Simulation summary

[transition-state theory on r2SCAN+rVV10] native oxide of tungsten, modeled as amorphous WO3 with 4.1 OH per nm², MoCl5 adsorbed on a full inhibitor layer of (dimethylamino)trimethylsilane (bound by SiMe3(NMe2) + H* → SiC3H9* + C2H7N; 2.7 per nm²), less one molecule per cell,, simulation cell cross-section 1.46 nm² (remark: not checked against measurements; one patch of a glass that a learned potential made; with estimated vibrations): Arrhenius Ea for molecular desorption at 400 °C = 0.79 eV, log10 of the attempt frequency for molecular desorption in s⁻¹ at 400 °C = 17.3, base-10 logarithm of the rate constant for desorption of the intact molecule in s⁻¹ at 250 °C = 9.7, base-10 logarithm of the rate constant for desorption of the intact molecule in s⁻¹ at 400 °C = 11.4, base-10 logarithm of the rate constant for desorption of the intact molecule in s⁻¹ at 550 °C = 12.4
[r2SCAN+rVV10] clean W(110), inhibitor layer of butylphosphonic acid (bound by BuPO3H2 → PC4H10O3* + ½ H2), simulation cell cross-section 1.48 nm² (remark: this method missed its lab check on layers' densities and losses): incremental reaction energy per molecule from 4 to 4.7 molecules per nm² = -2.67 eV